Computed values

Compound, System, Theory, Remark, Zero-point correction to the reaction energy (to the separated products) [eV]
Pd(111) with 3.8 Cl per nm² on its terrace, "etch step *PdCl + *Cl → PdCl2(g) (the Pd is an adatom, and takes Cl from the terrace), 1.05 nm² cell", r2SCAN+rVV10, r2SCAN+rVV10's magnetism here may be an artefact; the open-shell product is less sure, -0.02
otherwise clean Ge(001)-2×1, "reaction H* + Br* → HBr(g) (recombinative desorption) at the two atoms of one dimer (Ge-H and Sn-Br), 2.56 nm² cell", r2SCAN+rVV10, other bonds change too, -0.06